Q: What does WC give for a neutral vacant Ge site (Va_Ge) in ordered Ge0.5Si0.5O2 in #65 (24-atom cell) (remark: doubtful: the moment doesn't fit the electron count, so bands are partly filled on this k-mesh)?
A: The net spin magnetic moment per cell is 3.607 μB and the largest atomic spin magnetic moment is 0.589 μB.